DFT results

[vdW-DF3-opt2] Ta3C2S2 in R-3m, No. 166: calculated band gap E_g = 0.00 eV